r2SCAN+rVV10 run on vacuum-separated HfO2 (112) slab containing 8 cation planes and constructed from the tetragonal structure (space group P42/nmc), orientation given for a 3.6 × 3.6 × 5.2 Å bulk cell, each surface carrying 1 adsorbed NH3 per 36 Å² (remark: not checked against measurements; it may have no barrier to the lower form; only metastable) finished: mean metal–ligand bond length of surface NH2 species attached to 1 metal centre = 2.02 Å, average Bader charge of surface NH2 bonded to 1 cation = -0.56 e, average surface M–O_3c bond length = 2.08 Å, average q_Bader of surface O bound to 3 cations = -1.31 e, mean metal–ligand bond length of surface OH species attached to 1 metal centre = 1.96 Å, average Bader charge of surface OH bonded to 1 cation = -0.65 e